Calculated properties

vdW-DF-C09 run on intermetallic CaAg₄Al₆ [P6̄m2], Cd dopant on an Ag site (9-fold site), 1 in 12 (remark: doubtful: it includes the strain energy of another functional's geometry) finished: substitution energy E_sub = 0.90 eV
DFT-HSE06 run on intermetallic Ba₂PdAu₃Ga₄ [P4̄m2], neutral Ga vacancy (site 2 of 3), 30-atom cell finished: electronic DOS in a window of about ±0.4 eV centered on the Fermi energy = 0.472 states/eV per atom
optB88-vdW run on Ni₅Pt₃GeSi₃ [Pm] finished: electronic DOS in a window of about ±0.4 eV centered on the Fermi energy = 0.243 states/eV per atom
DFT-r2SCAN run on BaSn₂O₃ (barium tin oxide) [Pca2₁], neutral O vacancy (site 2 of 3), 24-atom cell, from the pure elements finished: ΔEf = 4.23 eV
mBEEF run on RhNiCu4 [P4/mmm], (110) surface, 3.6 Å film (remark: doubtful) finished: vacuum work function = 4.78 eV
DFT-r2SCAN run on intermetallic Fe₄Pd₃Ni [C2/m], (0 1 0) facet, 5.4 Å film finished: electronic DOS in a window of about ±0.2 eV centered on the Fermi energy = 0.742 states/eV per atom, spin polarization P close to the Fermi level = -60.46 %, largest single-site spin moment (m_max) = 3.349 μ_B
DFT-PBEsol run on Sr2SiS4 [P21/m], Se substituting for S (site 2 of 3), 1 in 16 finished: substitution energy E_sub = 0.37 eV
GW (G0W0@r2SCAN) run on CdZn3Te4 [P1] finished: computed largest Eg near the Fermi energy = 1.992 eV, computed energy gap between occupied and unoccupied states = 1.992 eV
DFT-HSE06 run on intermetallic AuCuAg₂ [P4/mmm] (remark: doubtful: the cell and its end members may not have kept one structure) finished: excess enthalpy over a mechanical mixture of Pm3̄m AuCu₃ and Pm3̄m AuAg₃ = 44.51 meV/atom
DFT-HSE06 run on intermetallic Pt₉Sn₂Bi [P4/mmm], neutral C interstitial, 24-atom cell, from the pure elements (remark: doubtful: it includes the strain energy of another functional's geometry) finished: ΔEf = 3.19 eV
BLYP run on ScCu₅Ga₆Si (scandium copper gallium silicide) [P1], far pair (remark: doubtful: it includes the strain energy of another functional's geometry) finished: pairwise interaction energy ΔE_int (positive = repulsive) = -0.042 eV
HSEsol run on intermetallic W₂IrRh [I4/mmm], (1 0 0) facet, 5.8 Å film finished: vacuum work function = 4.73 eV
DFT-r2SCAN run on Cs2Tl3Cl5 [C2/m], (010) surface, 6.8 Å film finished: surface energy γ = 0.19 J/m²
DFT-r2SCAN run on ordered Ta₀.₅Nb₀.₅N [P6̄2m], neutral Ta vacancy (site 1 of 2), 36-atom cell finished: average outward displacement of the defect's nearest neighbors = 0.124 Å, largest displacement magnitude among host-lattice atoms = 0.158 Å
DFT-r2SCAN run on VMnFeAl [F-43m], Sn substituting for Al, 1 in 8 (remark: doubtful: the cells may be in different spin or electronic states, so their differences needn't come from the stated change) finished: substitution energy E_sub = 1.46 eV
DFT-PBEsol run on intermetallic Mn₂Fe₄PdNi₅ [P2/m], neutral Ni vacancy (next to 6 Fe, 2 Mn, 3 Ni and 1 Pd), 24-atom cell, from the pure elements finished: ΔEf = 2.30 eV
DFT-HSE06 run on intermetallic Mn₂Hg₅ [P4/mbm], (1 0 0) facet, 4.9 Å film (remark: doubtful: it includes the strain energy of another functional's geometry) finished: surface energy γ = 0.49 J/m²
DFT-r2SCAN run on AlBaSiF [P4/nmm], (1 0 1) facet, 11.5 Å film finished: surface energy γ = 0.67 J/m²
r2SCAN+rVV10 run on ordered Hf₀.₅Zr₀.₅S₀.₅Se₁.₅ [Cm], sheet, 2 layers (remark: doubtful) finished: E_vac − E_VBM = 6.05 eV
DFT-r2SCAN run on intermetallic TiTaSn [I4/mmm], (0 0 1) facet, 14.6 Å film finished: vacuum work function = 4.03 eV
DFT-PBEsol run on CeNiB₄ (cerium nickel boride) [I4/mmm], neutral Ce vacancy (21-fold site), 24-atom cell, from the pure elements finished: ΔEf = 5.28 eV
HSE06+D3 run on Li₂HfBr₆ (lithium hafnium bromide) [P3̄1m], sheet, 1 layer finished: computed lowest direct band-gap energy E_dir = 4.665 eV
DFT-PBEsol run on Ti2Ni [Fd-3m], Pb substituting for Ti (14-fold site), 1 in 16 finished: electronic DOS in a window of about ±0.4 eV centered on the Fermi energy = 1.367 states/eV per atom
v2-sregTM run on intermetallic Ta₂Nb [P3̄m1], (101̄0) facet, 16.1 Å film finished: optical absorption of the free-standing film at λ = 589 nm = 24.04 %, optical absorption of the free-standing film at λ = 193 nm = 22.74 %